DFT results

1. O interstitial near the amorphous Hf0.5Zr0.5O2/amorphous SiO2 interface, 5.8 Å deep in the amorphous Hf0.5Zr0.5O2 measured from interface #2, number of bonds: 2 to O for charge +2 e, 1 to Hf and 2 to Zr for charge -2 e: HSE06 (remark: one site in one model; a metastable level; the glass itself may hold the carrier; its depth differs with its charge; this method missed its lab check) (+1/0) charge transition level above the a-Hf0.5Zr0.5O2 VBM 0.92 eV, trap depth below the conduction band of amorphous Hf0.5Zr0.5O2, +1/0 transition 4.39 eV, (+1/0) charge transition level above the a-SiO2 VBM 1.50 eV, trap depth below the conduction band of amorphous SiO2, +1/0 transition 5.97 eV